Simulation summary

Formula & Theory & Remark & Distance from the Y atom to its nearest neighbour, Se (charge +1) [Å] & Bader charge of the Y atom (charge +1) [e] & Distance from the Y atom to its nearest neighbour, Se (charge 0) [Å] & Bader charge of the Y atom (charge 0) [e] & Distance from the Y atom to its nearest neighbour, Se (charge -1) [Å] & Bader charge of the Y atom (charge -1) [e] \\
\hline
free-standing 2H-MoSe₂ monolayer containing Y_Mo beside V_Se & DFT-HSE06 & such sites, shapes and spins missed their lab check & 2.71 & 1.76 & 2.73 & 1.75 & 2.71 & 1.73 \\